DFT results

## ordered Cd0.75Zn0.25S0.75Te0.25 (P3m1, trigonal), (11-20) slab, slab thickness = 4.1 Å
r²SCAN results
surface energy: 0.2 J/m^2

## LaRh2Zn3 (P6/mmm), Fe substituting for Rh, 1 in 12
r²SCAN results
near-Fermi-level density of states (DOS, window half-width ≈ 0.4 eV): 0.514 states/eV per atom
electron spin polarization in an energy window around EF: -3.98 %
net magnetic moment of the simulation cell (spin only): 3.429 μ_B
max. atomic spin moment ms: 3.053 μ_B

## Nb3 Pd1 Ti4 (Pmmm, orthorhombic), neutral palladium vacancy, periodic cell with 32 atoms
BEEF-vdW results
near-Fermi-level density of states (DOS, window half-width ≈ 0.4 eV): 1.522 states/eV per atom

## Ag1 Ge1 P3 Si1 (Cm, monoclinic)
r²SCAN+SOC results
near-Fermi-level density of states (DOS, window half-width ≈ 0.2 eV): 0.051 states/eV per atom